Calculated properties

Task: estimate the r²SCAN+D3(BJ) result for TeSePtS<sub>6</sub> (space group Cm).
Answer: volumetric mass density 4.955 g cm⁻³, mean distance to the closest neighbouring atom 2.437 Å, lattice parameter a 11.69 Å, b-axis length 3.589 Å, lattice constant c 10.45 Å and interaxial angle β in the conventional cell 114.8 deg

Task: estimate the PET-OMat-S (machine-learned potential) result for La<sub>2</sub>GaFeO<sub>6</sub> (space group R-3) (remark: not the ground state).
Answer: bulk elastic modulus 156 GPa

Q: What does vdW-DF-cx give for W<sub>2</sub>P<sub>3</sub> (space group P6<sub>3</sub>/mmc)?
A: The average volume per atom is 16 A^3/atom.

Task: estimate the MACE-MPA-0 (machine-learned potential) result for Nb3V3C2N4 (space group P3m1).
Answer: enthalpy of formation -0.8 eV atom⁻¹

Q: What does HSE06 give for Ag<sub>2</sub>ZrTeO<sub>6</sub> (space group R3)?
A: The calculated energy band gap is 2.6 eV.

Task: estimate the LDA result for ScSbSe<sub>3</sub> (space group P2<sub>1</sub>/m) (+2% axial strain in the [100] direction).
Answer: strain energy 2.393 meV per atom and axial stress under uniaxial loading (tensile positive) 1.545 GPa

Q: What does PBEsol give for Au3In (space group I4/mmm)?
A: The min. optical phonon freq. at Γ (imag. as negative) is 46.04 cm^-1.

Q: What does r²SCAN+SOC give for SrAuCuSi<sub>2</sub> (space group I-4m2)?
A: The average volume per atom is 18 A^3/atom.